DFT results

[SOGGA11] trigonal Cr2Se3 [P-31c, no. 163], Ni_Cr defect (site 2 of 3), 1-in-16 replacement (remark: doubtful: the average over energy may be far from the value at the Fermi level itself, and can even change the other way): spin polarization near the Fermi level = 68.68 %
[r2SCAN+SOC] Ba2Ir2BGe2 [C2/m], neutral B vacancy, 28-atom cell: density of states N(E) averaged over approximately EF ± 0.4 eV = 0.342 states/eV per atom